Simulation summary

Compound & System & Theory & Remark & Isotropic part of the ²⁹Si hyperfine tensor [MHz] & ²⁹Si anisotropic HFCC A_aniso (A∥ = A_iso + 2A_aniso) [MHz] \\
\hline
elemental silicon-I & Zrᵢ center, charge +2, spin 1, about C3v symmetry, nucleus: Si with 4 Si at 2.33 to 2.36 Å, 4.85 Å from the atom with the most spin, mean of 3 alike & PBEsol on HSE06 geometries & the isotropic part lacks core polarization & -7.82 & -0.72 \\